Calculations on a neutral As vacancy (next to 1 B) in Ga2BAs3 in Cm (30-atom cell) with LDA yield a calculated largest spacing between adjacent energy levels near the Fermi level of 0.229 eV and a calculated energy of the lowest unoccupied state relative to the highest occupied state of 0.000 eV.
Calculations on the scandium gallium aluminum nitride ScGaAl<sub>2</sub>N<sub>4</sub> in P-42m with LDA yield a calculated band-gap energy of 3.03 eV.
With GGA-PBEsol, we obtain for a (110)-oriented surface of chromium boride CrB<sub>4</sub> in Immm (4.9 Å thick film) a surface energy σ of 2.74 J m⁻².
Calculations on the (100) surface of CoCuAl2 in Pmn21 (6.2 Å film) with GGA-PBE yield an electronic density of states near the Fermi level (within about 0.2 eV) of 0.688 states/eV per atom.
Calculations on a (100)-oriented surface of rutile GeO<sub>2</sub> (11.2 Å thick film) with rigid-ion Morse (force field) yield a surface energy σ of 2.10 J m⁻².
With LDA, we obtain for a sheet of SnPbGe6S3Se5 (remark: doubtful) a conduction band minimum below the vacuum level of 3.77 eV.
Calculations on a 2D slab of tantalum sulfide TaS<sub>2</sub> in R-3m (1L nanosheet) with LDA (VWN) (remark: doubtful: it includes the strain energy of another functional's geometry) yield a cleavage energy of 0.26 J m⁻².
With GGA-PBE, we obtain for a (11-20)-oriented surface of ordered MgS<sub>0.5</sub>Se<sub>0.5</sub> in P3m1 (6.2 Å thick film) a conduction band minimum below the vacuum level of 3.18 eV.
Calculations on a (100)-oriented surface of hafnium titanium nitride HfTiN in Pmn2<sub>1</sub> (7.9 Å thick film) with GGA-PBE yield an average distance from each atom to its closest neighbor of 2.064 angstrom, a slab thickness between the outermost nuclei of 6.223 angstrom and a shortest interatomic distance of 1.938 angstrom.
Calculations on the zinc cadmium mercury iodide ZnCdHg<sub>2</sub>I<sub>8</sub> in I-42m with LDA yield an atomic volume of 34.4 Å3/atom.
Calculations on Ga<sub>3</sub>PAs<sub>2</sub> in P3m1 ((0001) biaxial strain ε = +0.5% (a {111} plane of the underlying cubic structure)) with HSEsol yield a calculated largest spacing between adjacent energy levels near the Fermi level of 1.310 eV and a calculated energy of the lowest unoccupied state relative to the highest occupied state of 1.310 eV.
With r²SCAN, we obtain for the titanium molybdenum tantalum sulfide TiMo<sub>2</sub>TaS<sub>8</sub> in Pmm2 an electronic density of states near the Fermi level (within about 0.4 eV) of 0.447 states/eV per atom.